First-principles data

Within ωB97M-V//r²SCAN+rVV10, AlMe2Cl adsorbed on bare amorphous Al2O3 (coverage 0.90 per nm², intact) (remark: not checked against measurements; one small patch, and a learned potential made the glass; at best metastable, as a reacted form is lower in r2SCAN+rVV10) is found to have an adsorption energy relative to ½ [AlMe2Cl]2 of -2.12 eV.